Computed values

DFT-HSE06 run on ScRh₄In₃ (R-3m, no. 166) finished: volume = 16.3 Å³ per atom